DFT results

* Rh2(TeO3)3 (space group P63/m): DFT-HSE06 calculated lowest direct bandgap 3.34 eV
* SnMoO₄F₂ (space group P-1): DFT-HSE06 calculated lowest direct bandgap 4.39 eV, calculated band gap with SOC 4.31 eV
* Sr₂Zn₃O₅ (space group Immm): DFT-HSE06 calculated lowest direct bandgap 2.61 eV, calculated band gap with SOC 2.01 eV
* Si₂O₃Cl₂ (space group I-42d): DFT-HSE06 calculated lowest direct bandgap 7.49 eV